{"compound": "La2Fe3Sn5", "space_group": "Pmma, #51", "method": "DFT (r2SCAN)", "remark": "the magnetic order is undecided", "largest atomic moment [μB]": 2.93, "magnetisation [T]": 0.40, "size of the spin polarisation at Fermi level [%]": 14, "lead of parallel spins over the best other order [meV per magnetic atom]": 1}
{"compound": "WNi3P4", "space_group": "Pca2_1, #29", "method": "r2SCAN+rVV10", "volume [Å³ per atom]": 12.9}
{"compound": "Ba3Cu2Ga", "space_group": "Cmcm", "method": "DFT (r2SCAN)", "remark": "the magnetic order is undecided", "magnetic moment [μB per atom]": 0.03}
{"compound": "HoMnPS", "space_group": "C2/m", "method": "r2SCAN+rVV10", "remark": "4f levels left out", "theoretical least direct gap [eV]": 0.40}
{"compound": "CuCF6", "space_group": "P21", "method": "r2SCAN+rVV10", "density [g/cm³]": 3.00, "energy above competing phases [meV/atom]": 49, "cohesive energy [eV/atom]": 4.06}
{"compound": "VS2F", "space_group": "Cmcm, #63", "method": "r2SCAN+rVV10", "theoretical band gap [eV]": 0.00}
{"compound": "Ca9La2O9", "space_group": "I4/mmm, #139", "method": "DFT (r2SCAN)", "volume [Å³ per atom]": 16.0}
{"compound": "MnFe2Pd", "space_group": "I-4m2, #119", "method": "DFT (r2SCAN)", "magnetic moment [μB per atom]": 2.45}
{"compound": "ThC", "space_group": "P6_3/mmc, #194", "method": "DFT (r2SCAN)", "formation energy [eV per atom]": -0.08, "measured": "ThC (Fm-3m): formation enthalpy -29.6 kcal/mol, or -0.6418 eV/atom (single crystal, 298 K)"}
{"compound": "ErFe4Si2", "space_group": "Pnnm, #58", "system": "NSP calculation", "method": "DFT (r2SCAN)", "formation energy [eV per atom]": -0.12}
{"compound": "Ti3O4(SO4)2", "space_group": "Cccm, #66", "method": "r2SCAN+U+rVV10", "volume [Å³ per atom]": 11.7}
{"compound": "Al5N4", "space_group": "I-4m2, #119", "method": "DFT (r2SCAN)", "density [g/cm³]": 3.11, "energy above competing phases [meV/atom]": 65, "cohesive energy [eV/atom]": 5.51, "states at Fermi level [per eV per atom]": 0.04}
{"compound": "CrHf3N5", "space_group": "Cm, #8", "method": "DFT (r2SCAN)", "density [g/cm³]": 10.57, "energy above competing phases [meV/atom]": 31, "cohesive energy [eV/atom]": 6.79}
{"compound": "MgTiNb2", "space_group": "P4/nmm, #129", "method": "DFT (r2SCAN)", "formation energy [eV per atom]": 0.04}
{"compound": "SrTi2H6", "space_group": "P-1", "method": "DFT (r2SCAN)", "magnetic moment [μB per atom]": 0.00}
{"compound": "CaLaNiFeO6", "space_group": "Pc, #7", "method": "r2SCAN+U", "largest atomic moment [μB]": 3.18, "magnetisation [T]": 0.52, "size of the spin polarisation at Fermi level [%]": 100, "lead of parallel spins over the best other order [meV per magnetic atom]": 69}
{"compound": "FeNi2Pt2", "space_group": "Cmmm, #65", "system": "(110)-oriented surface", "method": "DFT (r2SCAN)", "surface energy [J/m²]": 2.31}
{"compound": "CrFe4SiB2", "space_group": "I4/mcm, #140", "method": "DFT (r2SCAN)", "formation energy [eV per atom]": -0.21}
{"compound": "Mg2Os2O7", "space_group": "I4122", "method": "DFT (r2SCAN)", "shear modulus [GPa]": 89, "Young's modulus [GPa]": 226}
{"compound": "β-Ga2O3", "space_group": "C2/m", "method": "DFT (r2SCAN)", "density [g/cm³]": 5.93, "cohesive energy [eV/atom]": 4.93, "measured": "density 5.88 g/cm³ (β, X-ray density), cohesive energy 4.94 eV per atom (heats of formation)"}
{"compound": "Ca3ZrO5", "space_group": "P-1, #2", "method": "DFT (r2SCAN)", "magnetic moment [μB per atom]": 0.00}
{"compound": "Sc2O3", "space_group": "R-3c, #167", "method": "r2SCAN+U", "density [g/cm³]": 3.92, "measured": "Sc2O3 (cubic, Ia-3): density 3.91 g/cm³ (single crystal)"}
{"compound": "Bi2SiSe5", "space_group": "R-3m, #166", "method": "r2SCAN+rVV10", "density [g/cm³]": 6.25, "energy above competing phases [meV/atom]": 249, "cohesive energy [eV/atom]": 3.14, "states at Fermi level [per eV per atom]": 0.13}
{"compound": "BiCuInSe4", "space_group": "P-3m1, #164", "method": "r2SCAN+rVV10", "magnetic moment [μB per atom]": 0.00}
{"compound": "YMoSe3", "space_group": "P-1, #2", "method": "r2SCAN+rVV10", "theoretical band gap [eV]": 0.43}
{"compound": "CrRu4Ga3", "space_group": "I4/mmm, #139", "method": "DFT (r2SCAN)", "shear modulus [GPa]": 106, "Young's modulus [GPa]": 273}
{"compound": "NbFe2", "space_group": "P6_222, #180", "system": "(0001)-oriented surface", "method": "r2SCAN+rVV10", "surface energy [J/m²]": 2.39}
{"compound": "Ba2HfNbTe6", "space_group": "P2_1, #4", "method": "DFT (r2SCAN)", "formation energy [eV per atom]": -1.26}
{"compound": "Cu2Te", "space_group": "I4_132, #214", "system": "NSP calculation", "method": "r2SCAN+rVV10", "volume [Å³ per atom]": 18.3}
{"compound": "In2CrO3", "space_group": "P-3, #147", "method": "r2SCAN+U", "theoretical band gap [eV]": 0.00}
{"compound": "MnF3", "space_group": "I4_1/a, #88", "system": "start: HSE06", "method": "DFT (HSE06)", "band gap of the HSE06 run from which G0W0 starts [eV]": 2.59}
{"compound": "GdGaO2", "space_group": "P2_1, #4", "method": "DFT (r2SCAN)", "density [g/cm³]": 7.11, "energy above competing phases [meV/atom]": 68, "cohesive energy [eV/atom]": 5.86, "states at Fermi level [per eV per atom]": 0.05}